Simulation summary

crystal & case & method & remark & result \\
\hline
amorphous Si3N4 slab bearing 4.3 NH2 and 4.3 NH per square nanometer of surface & band of the antisymmetric N-H stretch of hydrogen-bonded NH2 bonded to Si (one mode per cell) at the reacting site before the step N-H* + SiMe3(NMe2) → N-SiMe3* + HNMe2, computational cell 1.2 nm² in area & r²SCAN+rVV10 & such values missed their lab check in r2SCAN+rVV10; one small patch, and a learned potential made the glass; rough for a hydrogen-bonded group & anharmonic wavenumber estimated from a Morse potential 3483 cm-1 \\
pristine W(110) & Si atom (bonded to 2 H and 2 I, and to 4 W of the surface) of intact adsorbed SiH2I2, adsorbed at an areal density of 0.88/nm² & r²SCAN on r²SCAN+rVV10 geometries & at best metastable, as a reacted form is lower & Bader charge on Si in the ground state 1.10 e; final-state partial charge on Si from Bader analysis, including the charge of the core hole -0.04 e; ΔN_Bader of the adsorbate (core-hole state minus ground state, overestimates charge transfer) 1.25 \\
8-formula-unit perovskite BaZrO3 cell containing 2 Gd in place of Ba and 1 vacant Ba site & most favourable arrangement found, vanishing stress tensor, Pmm2, pseudocubic setting with a ≤ b ≤ c & LDA & the same calculation in r2SCAN+rVV10 missed its lab check & frequency of the soft mode polarized along a 240 cm-1; soft-mode frequency along the b axis 203 cm-1; soft-mode frequency along the c axis 142 cm-1; relative weight of the soft mode in the phonon part of the permittivity (E ∥ a) 0.21; Δε_soft/ε_ion along b 0.13; fractional soft-mode contribution to ε_ion along c 0.11 \\
the reaction Rh(C2H4)2(Cp)* → Rh(cyclo[CCHCHCHCH])(C2H4)2* + H* on Rh(211) precovered with 7.9 NH per nm² & 1.78 nm² cell & RPBE//rev-vdW-DF2 & - & TS energy vs. gas-phase reactant 1.78 eV \\
adlayer of dmbd on Al/Ru-terminated RuAl(110) & 1.77 nm² cell, dmbd: 2,3-dimethylbutadiene & rev-vdW-DF2 & at best metastable in rev-vdW-DF2; a forced packing, past saturation & surface work function at 4.5 adsorbates/nm² 3.27 eV; mean atoms-in-molecules (Bader) net charge per adsorbate at 4.5 per square nanometre -0.71 e \\
diamond cubic Si & Sb_Si–Te_Si complex, ground-state configuration in each charge state & r2SCAN & - & relaxation volume in charge state +1 with the Fermi level at the valence band maximum 24.3 Å^3; relaxation volume for q = +1, EF at the CBM 21.5 Å^3; strain derivative of the defect formation energy, dE_f/dε, for biaxial tension in the (001) plane, q = +1, EF at the VBM -186 meV/%; dE_f/dε for uniaxial stress ∥ [110] (ε > 0 in tension, q = +1, EF = E_VBM, min. over orientations) -108 meV/%; upper limit over orientations of the formation energy vs. tensile strain slope, uniaxial stress along [110], charge +1, Fermi energy at the valence band edge -67 meV/% \\
monolayer CuLaP2Se6 with a CuInP2S6-type structure & PE phase, fully optimized cell & r²SCAN+rVV10 & not checked against measurements & total energy minus that of the polar form 140.58 meV per 10-atom cell \\
antipolar orthorhombic (Pbca) Hf0.5Zr0.5O2 with Ba on 6.25% of the cation sites and W on 6.25% of the cation sites & stress-free, one quasi-random Hf14Zr14Ba2W2O64 cell & LDA & not checked against measurements & total energy difference with respect to the polar Pca2_1 polymorph -12.4 meV per formula unit \\